Computed values

SnWO₄ in No. 109 was studied in r2SCAN meta-GGA (remark: doubtful: the cells may be in different spin or electronic states, so their differences needn't come from the stated change), where its refractive index at a wavelength of 589 nm equals 0.865.
Within HSE06 hybrid DFT, TiGeO₄ in No. 113 (2/2 superlattice) (remark: doubtful: two programs disagree under PBEsol) is found to have a refractive index at a wavelength of 589 nm of 2.183 and an optical constant k at λ = 193 nm of 0.949.
Ta₄CoNi in No. 67 (1/1 superlattice) was studied in DFT (PBEsol) (remark: doubtful: two programs disagree under PBEsol), where its refractive index at a wavelength of 589 nm equals 3.546, its optical constant k at λ = 589 nm equals 3.926 and its optical constant k at λ = 193 nm equals 2.631.
Within PBEsol+D3(BJ), CdHgSn₂Se₂ in No. 49 (1/1 superlattice) (remark: doubtful) is found to have a refractive index at a wavelength of 589 nm of 4.223.